Computed values

## MgO (Fm-3m, #225), Mn replacing Mg (MnMg), charge 0, spin 5/2, about Oh symmetry, nucleus: Mg with 6 O at 2.06 to 2.11 Å, 4.22 Å from the atom with the most spin, mean of 6 alike
r2SCAN on HSE06 geometries results
remark: the isotropic part lacks core polarization
²⁵Mg isotropic hyperfine coupling constant: -0.47 MHz
axial component b of the ²⁵Mg hyperfine tensor (A_∥ = A_iso + 2b): -0.09 MHz